Simulation summary

o-HfO₂ (Pca2₁), V_{O}, charge +1, spin 1/2, on the O site with 3 Hf at a mean 2.10 Å, about C1 symmetry, nucleus: Hf with 6 O at 2.03 to 2.18 Å, 3.9 Å from the atom with the most spin
functional: r²SCAN on HSE06 geometries
remark: hardly checked against measurements for such a metal; the electron may be partly the host's own; the orbital term is left out, and may be large; the isotropic part lacks core polarization
isotropic ¹⁷⁷Hf hyperfine coupling a: 98.6 MHz
axial ¹⁷⁷Hf hyperfine coupling b (A∥ = a + 2b): 7.45 MHz